DFT results

| crystal | space group | case | theory | remark | surface energy [J m-2] |
|---|---|---|---|---|---|
| AgSe | F-43m | (110) surface, 10.5 Å film | PW91 | doubtful: it includes the strain energy of another functional's geometry | 0.25 |
| beta-FeB | Pnma | (001) surface, 8.0 Å film | CHGNet 0.3.0 (machine-learned potential) | - | 1.66 |
| (0 1 0)-oriented TiNbMo₂ surface | #44 | thickness t = 8.8 Å | WC | doubtful: it includes the strain energy of another functional's geometry | 2.62 |
| (0 1 0)-oriented vanadium dioxide surface | #62 | thickness t = 7.6 Å | MACE-MPA-0 (machine-learned potential) | - | 0.49 |